Calculated properties

With DFT-PBE, we obtain for ErCuSn in #216 (remark: 4f moments left out) a magnetic moment of 0.00 μB per atom. Calculations on UO2Br in #63 with r²SCAN+rVV10 yield a shear modulus of 32 GPa and a Young's modulus of 79 GPa.